Calculated properties

## isolated Br⁰–Rh⁰ atom pair, lowest state identified, spin-unrestricted SCF
scalar-relativistic r²SCAN results
spin-squared expectation value ⟨S²⟩ at 0.3 Å: 1.00
spin-squared expectation value ⟨S²⟩ at 0.45 Å: 0.00
spin-squared expectation value ⟨S²⟩ at 0.5 Å: 0.00
spin-squared expectation value ⟨S²⟩ at 0.6 Å: 0.00
spin-squared expectation value ⟨S²⟩ at 0.7 Å: 0.00
spin-squared expectation value ⟨S²⟩ at 0.8 Å: 0.00

## loss of Cl⁻ from SnH3Cl on gas-phase electron attachment to leave neutral SnH3
CCSD(T)//ωB97X-D3(BJ) results
remark: not checked against measurements
reaction threshold energy from thermochemistry at 0 K: 0.41 eV

## amorphous HfO2 with 6.7 OH per nm², reaction O-H* + Hf(NEtMe)4 → O-Hf(NEtMe)3* + HNEtMe (Hf(NEtMe)4 = tetrakis(ethylmethylamido)hafnium) at a full inhibitor layer of (dimethylamino)trimethylsilane (bound by SiMe3(NMe2) + H* → SiC3H9* + C2H7N; 2.5 per nm²), 1.19 nm² cell, gas at 10 Pa
transition-state theory on ωB97M-V//r²SCAN+rVV10 results
remark: not checked against measurements; a surface atom is drawn up, over an unknown barrier; from a constrained structure, not a true saddle; one patch of a glass that a learned potential made; the top may be a constrained point on the way into the layer; with estimated vibrations
Arrhenius activation energy for reaction from the adsorbed state (250 °C): 1.63 eV
log10 k_fwd (k_fwd in s⁻¹, adsorbed reactant) at 250 °C: -6.4
base-10 logarithm of the reverse rate coefficient in s⁻¹ at 250 °C: 2.5
log10 of the reactive sticking coefficient at 250 °C: -17.0

## AlN(10-10) (clean surface), etch step CH3F(g) → CH3 (on 1 N) + F (on 1 Al) (CH3F breaking its C-F bond), lateral cell size: 0.93 nm²
HSE06-D3(BJ)//r²SCAN+rVV10 results
calculated thin-slab energy gap before the reaction step, taking surface states into account: 3.89 eV
vacuum-referenced highest occupied eigenvalue of the slab prior to the step: -6.34 eV
vacuum-aligned LUMO level of the starting slab: -2.45 eV
calculated thin-slab bandgap (transition state, surface states included): 2.40 eV
calculated thin-slab energy gap with the products still on the surface, taking surface states into account: 3.78 eV

## Ru(C6H6)(chd) adsorbed on Ru(0001), chd: 1,3-cyclohexadiene
RPBE//rev-vdW-DF2 results
remark: the same calculation in rev-vdW-DF2 missed its lab check
energy of adsorption (negative = exothermic): 0.20 eV
E_form (ref. Ru(s), CH4(g), H2(g)): 15.53 eV

## clean W(110) surface after addition of 7.1 F/nm², recoil ejection of F from the surface, 5.525 eV F recoil perpendicular to and away from the surface, outermost site, 2 F–W surface bonds, cell area 0.85 nm², 0 K, one run
r²SCAN molecular dynamics results
normal component of the F kinetic energy after 7.43 fs: 4.48 eV
normal component of the F kinetic energy after 16.1 fs: 3.01 eV
normal component of the F kinetic energy after 24.9 fs: 2.05 eV
normal component of the F kinetic energy after 37.89 fs: 1.34 eV
normal component of the F kinetic energy after 53.38 fs: 1.04 eV
normal component of the F kinetic energy after 67.61 fs: 0.90 eV

## beta-silicon nitride (P63/m), interstitial nitrogen (N_i), charge 0, spin 1/2, about Cs symmetry, nucleus: N with 1 N at 1.31 Å and 2 Si at 1.70 to 1.75 Å, part of the defect, 1.31 Å from the atom with the most spin
PBEsol on HSE06 geometries results
remark: the sign means little, as η is near 1
¹⁴N NQCC: 2.70 MHz

## CH2C(CH2)O(ads) → CH2C(CH)O(ads) + H(ads) on the Pt(111) surface
optB88-vdW//rev-vdW-DF2 results
remark: not checked against measurements
ΔE of reaction with adsorbates at infinite separation: 0.41 eV

## AlHMe2 adsorbed on bare Mo(110), coverage 0.89 per nm², reacted: split into AlCH3 (on Mo), H (on Mo) and CH3 (on Mo), 1 Al-H and 1 Al-C bonds opened
r²SCAN+rVV10 results
remark: this method missed its lab check; counts from the monomer, though the vapour can be largely dimers; other products may be lower
reactive adsorption energy relative to the gas-phase molecule (negative = exothermic): -3.75 eV

## Nb in place of one Ni atom 0.3 Å below the Ni/Si-terminated NiSi(111) surface, axes b < a < c, Nb relaxes off the site
rev-vdW-DF2 results
vertical position of Nb above the clean surface's outermost atoms: -0.48 angstrom
Nb offset from the lattice site: 1.31 angstrom
minimum Nb–Si interatomic distance: 2.46 angstrom
minimum Nb–Ni interatomic distance: 2.81 angstrom
Bader charge on Nb: 0.84 e
greatest distance moved by a host atom: 1.03 angstrom

## amorphous In-Zn-O with In:Zn = 1:5, O atom (bonded to 1 In and 3 Zn; 3.27 Å from the defect) at an O vacancy (charge +2; the missing O was bonded to 4 Zn; nearest metals Zn at 2.1 Å, Zn at 2.5 Å, Zn at 2.6 Å, Zn at 2.7 Å and Zn at 3.7 Å)
LAK on r²SCAN geometries results
remark: such values missed their lab check; a learned potential made the glass; includes a lasting rearrangement of the glass
C_Q (e²qQ/h) of ¹⁷O: 3.22 MHz

## isolated H⁰–Ba⁰ atom pair, lowest-lying state found, central collision (b = 0), energy in the centre-of-mass frame
scalar-relativistic MP2 results
remark: not checked against measurements
r_min at 1 eV: 1.510 angstrom
r_min at 3 eV: 1.367 angstrom
r_min at 10 eV: 1.114 angstrom
r_min at 30 eV: 0.854 angstrom
r_min at 100 eV: 0.586 angstrom
r_min at 300 eV: 0.3754 angstrom

## IGZO (P2/m), zinc-zinc pair (ZnGa–ZnGa), Ga/Zn order: rows, defect charge: -1, electron spin S: 1/2, approx. point group: Cs
hybrid DFT (HSE06) results
spin population summed over all Ga atoms: 0.00 electrons
spin population summed over all In atoms: 0.00 electrons
spin population summed over all O atoms: 0.99 electrons
spin population summed over all Zn atoms: 0.01 electrons

## amorphous Ga-Zn oxide (Ga:Zn = 1:5), O vacancy (charge +1; the missing O was bonded to 4 Zn; nearest metals Zn at 1.8 Å, Zn at 1.9 Å, Zn at 2.0 Å, Zn at 2.4 Å and Zn at 3.1 Å)
DFT (r2SCAN) results
remark: not checked against measurements; a learned potential made the glass; this form is never the stable one in HSE06
RMS field spread σB of the whole In, Ga and H EPR hyperfine pattern about its center of gravity: 1.6 mT
second-moment width √M2 of the full In, Ga and H ESR hyperfine envelope omitting the nucleus with the largest share of M2: 1.2 mT
spin participation number divided by the number of atoms in the cell (N ≈ 150): 0.067

## isolated Pd⁰–Sn⁰ atom pair, lowest electronic state found, classical scattering, repulsive part of the potential, vs. center-of-mass energy
scalar-relativistic ωB97M-V results
remark: not checked against measurements
transport cross section at 100 eV: 5.34 Å²
transport cross section at 300 eV: 3.48 Å²
transport cross section at 1000 eV: 1.94 Å²
transport cross section at 3000 eV: 1.06 Å²

## H-decorated O vacancy near the interface of amorphous Al2O3 on amorphous In3GaZn2O8, within non-crystalline In3GaZn2O8, 2.6 Å from interface no. 1
hybrid DFT (HSE06) results
remark: one site in one model; the passivant doesn't stay bonded at the defect; includes a wider rearrangement of the stack; its depth differs with its charge; not checked against measurements
energy required to remove the H atom to a free atom, with the Fermi level at the CBM of amorphous In3GaZn2O8: 3.21 eV

## alpha-alumina, interstitial gold atom (Au_i), spin state with total moment 0 μB for defect charge +1 and 1 μB for defect charge 0, metastable form of the defect at charge +1
hybrid DFT (HSE06) results
remark: one charge is never the lowest (negative U); such values missed their lab check
reorganization energy in charge state +1, from the optimized geometry of charge state 0: 1.34 eV
Huang–Rhys factor S for relaxation in charge state +1 from the geometry of charge state 0: 40
ħΩ (charge +1, +1/0 configuration coordinate): 26 meV
reorganization energy in charge state 0, from the optimized geometry of charge state +1: 1.42 eV
Huang–Rhys factor S for relaxation in charge state 0 from the geometry of charge state +1: 40
ħΩ (charge 0, +1/0 configuration coordinate): 28 meV

## SiFN(CH3)2* ⟶ SiN(CH3)2* + F* at the Ni-terminated (100) facet of δ-phase Ni2Si (lattice constants b < a < c)
rev-vdW-DF2 results
Si–F distance in the transition state, breaking bond: 2.38 angstrom
magnitude of the imaginary frequency at the transition state in the rigid-slab approximation: 136 cm-1
net atomic Bader charges summed over the adsorbate in the transition state: -0.31 e
ZPVE correction to the forward barrier height: -0.04 eV

## the aqueous cleavage of the Si-N bond of Si(NHSiH3)2F-NHSiH3 (a cluster model of silicon nitride) by acid hydrolysis with H3O⁺, 3 further explicit waters, etchant at 1 mol/L, associative path
ωB97M-V/C-PCM//B3LYP-D4 results
remark: this method missed its lab check; the change with temperature is unreliable; ωB97M-V's Si-N barriers are far below those from measured etch rates
log₁₀(k_TST/s⁻¹) per bond (80 °C, [etchant] = 1 M): 4.0
log₁₀(k_TST/s⁻¹) per bond (160 °C, [etchant] = 1 M): 3.5

## O at an interstitial site in amorphous Ga-Zn oxide (Ga:Zn = 1:2 at. ratio), site forming a peroxide O–O dimer in charge state 0, first O bound to Zn (1.92, 2.08 Å), second to Ga (1.88 Å) and Zn (2.03 Å), Fermi energy at the conduction band edge, with respect to ½O2
hybrid DFT (HSE06) results
remark: a learned potential made the glass; not checked against measurements, and a related check on crystals missed; one site in one model
defect formation energy, q = 0: 0.95 eV

## unsupported (001) nanosheet comprising 6 cationic layers of m-ZrO2 (P21/c), 2 × (O → NH) per face per cell, cell area 27 Å²
PBEsol on r²SCAN+rVV10 geometries results
remark: not checked against measurements
surface energy per unit area (mean of both faces, relative to the crystal and free NH3 and H2O at 0 K): 2.7 J/m2
E_form referenced to monoclinic P21/c bulk and free molecular NH3 and H2O at 0 K: 744.9 meV per cation
ΔE per O → NH substitution vs. the bare slab (NH3 in, H2O out, negative if favorable): 0.939 eV

## monoclinic (P21/c) ZrO2 with Mg on 3.12% of the cation sites and compensating vacancies on 1.56% of the O sites, clamped to the polar phase's (111) plane at -1% biaxial strain, in its own lowest orientation, one quasi-random Zr31MgO63 cell
r²SCAN+rVV10 results
remark: the monoclinic phase is strongly distorted
effective CN of Mg: 4.8
mean bond length around Mg: 2.075 angstrom
effective CN of Zr: 6.3
mean bond length around Zr: 2.130 angstrom
effective CN of O: 3.2
mean bond length around O: 2.132 angstrom

## AlH2(hfac)* → AlH2* + hfac* on the Rh(111) surface, hfac: hexafluoroacetylacetonate
r²SCAN+rVV10//rev-vdW-DF2 results
remark: the same calculation in rev-vdW-DF2 missed its lab check; only an estimate, as no saddle converged; the slab's lower magnetic state isn't used
activation energy from the adsorbed reactant: 1.27 eV
energy of the activated complex relative to the reactant in the gas phase: -2.67 eV

## gaseous Rh(PF3), name: (trifluorophosphine)rhodium
ωB97M-V//ωB97X-D3(BJ) results
remark: not checked against measurements
vertical ionisation energy (VIE): 8.14 eV
AIE: 7.76 eV

## amorphous In-Ga-Zn oxide (In:Ga:Zn = 1:3:2), In atom (neighbours O at 2.11, 2.18, 2.18, 2.22, 2.23 and 2.26 Å; nearest metal Ga at 3.06 Å; 4.13 Å from the defect) at interstitial H (charge 0; as H on metal; nearest metals Zn at 1.7 Å, Zn at 1.9 Å, Zn at 2.7 Å, In at 2.8 Å and Zn at 2.8 Å)
HSE06 on r²SCAN geometries results
remark: a learned potential made the glass; this method's Ga and In couplings were 30 to 70% too small in two measured radicals; the isotropic part lacks core polarization; this form is never the stable one in HSE06
a_iso(¹¹⁵In): -18.8 MHz
¹¹⁵In A-tensor principal value (smallest by absolute value): -17.3 MHz
¹¹⁵In hyperfine interaction along the principal axis of second-strongest coupling: -19.4 MHz
largest-magnitude principal value of the ¹¹⁵In hyperfine tensor: -19.7 MHz

## gas-phase CH2FI fragmenting into CH2I and atomic fluorine
PBE0-D3(BJ)//ωB97X-D3(BJ) results
remark: not checked against measurements
bond dissociation energy at 0 K: 4.51 eV

## CHCHCHC adsorbed on Si-terminated tetragonal WSi2(112)
rev-vdW-DF2 results
adsorbate net charge from Bader charge analysis: -2.34 e
change in work function due to adsorption of one adsorbate per 1.24 nm²: -0.30 eV
harmonic ν_max of the adsorbate: 3077 cm-1

## a-CaMgSi2O6, reaction Si-O + H2O → Si-OH + H-O of one molecule with one Si-O bond, scission of one typical 1.68 Å bond, first shell of attacked Si: 4 O, of departing O: 2 Si + 1 Ca, O-centered angles involving this bond 89° and 124°
transition-state theory on r²SCAN+rVV10 results
remark: not checked against measurements; a learned potential made the glass; other bonds change too; the search is unsure in glasses with a metal; includes the molecule's move from another atom, where it may react more easily; no tunnelling or back reaction
log10 of the reaction rate constant k in s⁻¹ at 400 °C, starting from the molecular precursor state beside the bond: 6.7
log10 of the reaction rate constant k in s⁻¹ at 900 °C, starting from the molecular precursor state beside the bond: 9.6

## TiAl3 (I4/mmm), dissolved Mo, rich limits set by the pure elements or spontaneous vacancies, ignoring other compounds
RPBE on r²SCAN geometries results
remark: the same calculation in r2SCAN missed its lab check; this route is in doubt
activation energy for Al-vacancy-mediated diffusion at equilibrium under Ti-rich conditions, referenced to the most stable site: 2.86 eV
Al-rich equilibrium activation enthalpy of diffusion via V_Al, with its most stable site as the zero of energy: 5.45 eV

## [Ru(CH3N5)(OH)(H2O)4]²⁺(aq), octahedral, doublet, ligand bound by 1 ring N, protonated at ring N; ligand, in any protonation state: 5-aminotetrazolate
ωB97M-V/SMD//B3LYP-D4 with no outer waters results
Ru–N(ring) Wiberg bond index: 0.49
Ru–OH Wiberg bond index: 0.80
smallest Ru–O(water) Wiberg bond index (WBI): 0.27
largest Wiberg index between ruthenium and any aqua ligand: 0.34

## 4H-silicon carbide, tungsten atom occupying a silicon lattice site (WSi), 4H, Si(k) site, q = +2, defect concentration 1×10²⁰ cm⁻³, free-carrier scattering neglected
r²SCAN + T-matrix and Boltzmann transport results
remark: this method missed its lab check on dopants that give free carriers
average defect scattering rate of 2 THz phonons from mass contrast alone: 3.5 ns⁻¹
average defect scattering rate of 3 THz phonons from mass contrast alone: 40 ns⁻¹
average defect scattering rate of 4 THz phonons from mass contrast alone: 600 ns⁻¹
average defect scattering rate of 6 THz phonons from mass contrast alone: 140 ns⁻¹
average defect scattering rate of 8 THz phonons from mass contrast alone: 62 ns⁻¹
average defect scattering rate of 12 THz phonons from mass contrast alone: 67 ns⁻¹

## amorphous In-Ga oxide (In:Ga = 1:1), O atom (bonded to 4 In; 3.67 Å from the defect) at an O vacancy (charge 0; the missing O was bonded to 4 In; nearest metals In at 1.7 Å, In at 2.1 Å, In at 2.5 Å, In at 2.6 Å and Ga at 3.8 Å)
LAK on r²SCAN geometries results
remark: such values missed their lab check; a learned potential made the glass; includes a lasting rearrangement of the glass
C_Q (e²qQ/h) of ¹⁷O: 1.84 MHz